Calculated properties

We ran r2SCAN on ordered Hf0.6Zr0.4O2 in I4/mmm ((001) plane strained biaxially by -1.5%) and found that its volume is 11 Å^3/atom.
We ran LDA on ZnGeO2 in Cm (fixed SnGeO2 cell) (remark: doubtful: the gap is so narrow that the bands may be inverted) and found that its m_e* is 0.17 m₀.
We ran CHGNet 0.3.0 (machine-learned potential) on TaNbSiGe in Pmm2 (at 3 GPa) (remark: doubtful: it relaxed to a cell whose proportions differ from the given one's by over 8%) and found that its volume is 16 Å^3/atom.
We ran PBE on SnSi4C5 in P3m1 and found that its second-order elastic constant C13 is 54.83 GPa, its second-order elastic constant C33 is 477.4 GPa and its second-order elastic constant C44 is 124.4 GPa.